Computed values

| formula | space group | method | result |
|---|---|---|---|
| orthorhombic Sc₄InGaO | Cmcm, orthorhombic | DFT-r2SCAN | quadrupole coupling size (Ga) 8.96 MHz; highest NQR line (Ga) 4.48 MHz; field gradient Vzz (O) 3.20 ×10²¹ V/m²; field gradient's asymmetry (O) 0.01; quadrupole coupling size (O) 1.98 MHz; highest NQR line (O) 0.595 MHz |
| hexagonal Rb₃K₃Te₄Se₂ | P-62m, hexagonal | r2SCAN+rVV10 | quadrupole coupling size (K) 0.486 MHz; highest NQR line (K) 0.245 MHz; field gradient Vzz (Te) 87.6 ×10²¹ V/m²; field gradient's asymmetry (Te) 0.00; field gradient Vzz (Se) 62.1 ×10²¹ V/m²; field gradient's asymmetry (Se) 0.00 |